Simulation summary

At the DFT-PBE level, alpha-NiS (P63/mmc) (-1.5% uniaxial strain along [1-100]) shows a mean transverse strain of 0.639 %.
At the DFT-PBEsol level, WMo2CrN4 (P3m1) (-1.5% uniaxial strain along [0001]) shows a mean transverse strain of 0.394 %.
At the DFT-PBEsol level, HfTaSi2 (R-3m) (-2% uniaxial strain along [11-20]) shows a mean transverse strain of 0.802 %.
At the DFT-PBEsol level, MgCdSSe (P3m1) (+3.6% uniaxial strain along [11-20]) shows a mean transverse strain of -1.375 %.
At the DFT (LDA) level, AlC₃RuTi₅ (R3m) (uniaxially strained by +3% along [0001]) shows a mean transverse strain of -0.642 %.
At the DFT-PBE level, beta-N₄Si₃ (uniaxially strained by +1.6% along [0001]) shows a mean transverse strain of -0.287 %.
According to DFT-PBEsol, dolomite-type B₂BaO₆Ti (uniaxially strained by +3% along [0001]) has a mean transverse strain of -0.610 %.
At the DFT-PBE level, ordered Si₀.₅Ge₀.₂₅Sn₀.₂₅ (P4̄m2) (uniaxially strained by -0.8% along [110]) shows a mean transverse strain of 0.227 %.
According to PBE+D3(BJ), 1T-Se₂Sn (P3̄m1) (uniaxially strained by -2.25% along [0001]) has a mean transverse strain of 0.349 %.
At the DFT-PBEsol level, ordered Ba₀.₅Sr₀.₅HfO₃ (P4/mmm) (uniaxially strained by +2% along [001]) shows a mean transverse strain of -0.352 %.
According to DFT-PBEsol, BiSbTe (P3m1) (+3% uniaxial strain along [1-100]) has a mean transverse strain of -1.091 %.
At the DFT-PBE level, ISe₈V₂ (I422) (uniaxially strained by +1.5% along [110]) shows a mean transverse strain of -0.316 %.
According to DFT-PBEsol, AuZn₂ (I4/mmm) (uniaxially strained by +0.75% along [110]) has a mean transverse strain of -0.214 %.
At the DFT-PBE level, chalcopyrite As₂GeZn (uniaxially strained by -2% along [001]) shows a mean transverse strain of 0.647 %.
At the DFT-PBE level, AgCu₇O₄ (R3̄m) (uniaxially strained by -3% along [11̄00]) shows a mean transverse strain of 1.452 %.
According to DFT-PBEsol, Mn₃SiW₂ (P6₃/mmc) (uniaxially strained by -2.4% along [0001]) has a mean transverse strain of 0.655 %.
According to DFT-PBEsol, Mg3Zn2CdS3Se3 (P31m) (+2.4% uniaxial strain along [0001]) has a mean transverse strain of -0.672 %.
At the PBE+D3(BJ) level, ordered W₀.₅Mo₀.₅S₁.₅Se₀.₅ (P3m1) (uniaxially strained by +3% along [11̄00]) shows a mean transverse strain of -0.509 %.
According to DFT-PBE, Cr5B3 (I4/mcm) (-1.2% uniaxial strain along [001]) has a mean transverse strain of 0.298 %.
According to DFT-PBEsol, Co₃PtS₂Sn (R3̄m) (uniaxially strained by -0.8% along [0001]) has a mean transverse strain of 0.265 %.
According to DFT-PBE, C₂HgTi₂ (P4mm) (uniaxially strained by +1.5% along [110]) has a mean transverse strain of -0.319 %.
At the DFT-r2SCAN level, In₃Ru (P4₂/mnm) (uniaxially strained by +1.5% along [001]) shows a mean transverse strain of -0.438 %.
At the DFT-PBEsol level, AlInO₃ (R32) (uniaxially strained by +0.75% along [11̄00]) shows a mean transverse strain of -0.240 %.
At the DFT-PBEsol level, C₆HfNbTa₄ (P3m1) (uniaxially strained by +2.4% along [112̄0]) shows a mean transverse strain of -0.569 %.